DFT results

adsorbed CH₂C(O)CHC(CH₂)O on Co(0001); optB88-vdW//rev-vdW-DF2 (remark: the same calculation in rev-vdW-DF2 missed its lab check); formation energy referenced to gas-phase CH₄, H₂O and H₂: 4.90 eV
an S vacancy near the interface of amorphous HfO2 on monolayer WS2, 1.5 Å into the monolayer WS2 from interface 2, at a site bonded to 3 W, Fermi level at the VBM of monolayer WS2, against orthorhombic S8; r2SCAN+rVV10 (remark: one site in one model; not checked against measurements); formation energy of the defect with charge q = 0: 3.18 eV; formation energy of the defect with charge q = -1: 4.53 eV; formation energy of the defect with charge q = -2: 6.46 eV
adsorbed RhO(CH₂CHCHCH₂) on Rh(211); optB88-vdW//rev-vdW-DF2 (remark: the same calculation in rev-vdW-DF2 missed its lab check); energy of formation from Rh(s), CH₄(g), H₂O(g) and H₂(g): 2.66 eV
cyclo[CCHCH(O)CH2CH2CH] adsorbed on Ru(0001); rev-vdW-DF2 (remark: this method missed its lab check); formation energy referenced to gas-phase H₂O, CH₄ and H₂: 4.95 eV
CH adsorbed on Mo(111); optB88-vdW//rev-vdW-DF2 (remark: the same calculation in rev-vdW-DF2 missed its lab check); E_f (vs. CH₄(g), H₂(g)): 0.63 eV
iPr-amd adsorbed on Ni-terminated δ-Ni2Si(100) (axes b < a < c), iPr-amd: N,N'-diisopropylacetamidinate; optB88-vdW//rev-vdW-DF2 (remark: the same calculation in rev-vdW-DF2 missed its lab check); formation energy referenced to gas-phase CH₄, NH₃ and H₂: 4.75 eV
adsorbed CH₃N(CH₂)CH₃ on Ni(111); rev-vdW-DF2 (remark: this method missed its lab check); formation energy referenced to gas-phase CH₄, NH₃ and H₂: 2.00 eV
adsorbed CH₂ on W(110); r2SCAN+rVV10//rev-vdW-DF2 (remark: the same calculation in rev-vdW-DF2 missed its lab check); E_f (vs. CH₄(g), H₂(g)): -0.04 eV